Calculated properties

When the (110) surface of ZrTaIr2 [P4/mmm] (8.4 Å film) is calculated with HLE17, the DOS within ~0.2 eV of EF is 1.031 states/eV per atom.
We ran DFT-r2SCAN on the (010) surface of CuAlSTe [Cc] (7.9 Å slab) and found that its ionization energy is 5.3 eV.
When neutral Ba_i in Ba4SrAu2O8 [I4/mmm] (30 atoms per supercell) is calculated with DFT-HSE06, the computed largest spacing between adjacent energy levels near the Fermi level is 1.236 eV, the computed HOMO-LUMO energy gap ΔEHL is 1.016 eV, the net spin magnetisation per cell is 2 μ_B and the largest local spin magnetic moment μ_spin is 0.472 μ_B.
We ran DFT-r2SCAN on Nb_Al in WAlO4 [C2/m] (1-in-8 replacement) and found that its a-axis length is 9.235 angstrom, its b is 5.695 angstrom, its c-axis length is 4.616 angstrom, its average distance from the impurity site to the 6 nearest atoms is 1.987 angstrom and its change in average atomic volume is 2.134 %.
We ran DFT-r2SCAN on neutral Mg_Au (4-fold site) in Sr2MgAu3Al4 [P-4m2] (vs. pure elements, 30 atoms/cell) and found that its energy of formation is 1.2 eV.
We ran DFT-r2SCAN on neutral V_Ge (site 7 of 13) in Sn3Ge13 [Cm] (48 atoms per supercell) (remark: doubtful: a label or description may not fit the structure that was computed) and found that its DOS within ~0.4 eV of EF is 0.156 states/eV per atom.
When the (10-10) surface of HfRhGe [P-62m] (11.3 Å film) is calculated with DFT-r2SCAN, the surface energy γ is 2.4 J m-2.
When Cu2ZrSe3 [P21/m] is calculated with rev-vdW-DF2, the enthalpy of formation is -0.7 eV atom⁻¹.
When a neutral Pd vacancy (14-fold site) in YPd8Cu4 [C2/m] (26-atom cell, from the pure elements) is calculated with DFT-r2SCAN, the energy of formation is 1.5 eV.
When Sn_Ge in HfRh6Ge3P [P-6m2] (1-in-9 replacement) is calculated with HISS, the DOS within ~0.4 eV of EF is 0.297 states/eV per atom.
When ZrZn [Pm-3m] is calculated with DFT-r2SCAN, the computed HOMO-LUMO energy gap ΔEHL is 0.000 eV.
We ran r²SCAN+SOC on L12 Ni3Ge [Pm-3m] and found that its DOS within ~0.4 eV of EF is 0.646 states/eV per atom.